First-principles data

Calculations on a surface Zn atom (bonded to 3 O, and to O of the adsorbate; 1.3 Å below the adsorbate-free surface's top heavy atom) beside intact adsorbed CO on hydroxylated wz-ZnO(0001) (5.6 μ-OH nm⁻²) (coverage 0.92 × 10¹⁴ cm⁻²) with HSE06 ΔSCF on r²SCAN+rVV10 geometries (remark: the slab has an unscreened polarization field; the slab's own field lowers the top's lines by roughly 0.2 eV against the substrate's; a bond of the surface opens) yield a Zn 2p3/2 core-level shift with respect to the substrate line of 0.39 eV.
Calculations on HI adsorbed on Mo(110) with a precoverage of 4.5 N(CH₃)₂ nm⁻² (slab cell with a surface area of 1.12 nm²) with optB88-vdW//rev-vdW-DF2 (remark: the same calculation in rev-vdW-DF2 missed its lab check on clean surfaces; the layer rearranges into a higher form than its reference, and a lower one may exist; an adsorbed state may be short-lived) yield a change in adsorption energy relative to the clean surface (positive = weaker binding) of 0.39 eV.
Calculations on an O atom (bonded to 1 Ga at 1.89 Å, 1 W at 1.90 Å and 1 In at 2.22 Å; bonded to the added W; 6.3 Å into the amorphous InGaZnO4 from the other interface) at W on Ga's site with added H (charge +3; spin moment 1 μB; 6.8 Å into the amorphous InGaZnO4 from the interface) in a stack of amorphous SiO2 on amorphous InGaZnO4 with PBEsol ΔSCF on HSE06 geometries (remark: atoms' shifts narrowly missed their lab check; one small model of the interface; the mean of any spin-split line; includes a wider rearrangement of the stack; an unsure alignment) yield a ΔBE (O 1s, same atom, with defect minus without) of 1.24 eV.
Calculations on one adsorbed Ga atom on an Al(111) substrate with r²SCAN+rVV10 yield a shortest distance to an Al atom at the most stable adsorption site of 2.63 Å, a vertical distance above the outermost atom of the clean surface, at the minimum-energy site of 1.94 Å, a size of the adatom's Hirshfeld spin moment at its lowest-energy binding site of 0.00 μ_B and an energy of the hcp hollow relative to the fcc hollow of -0.046 eV.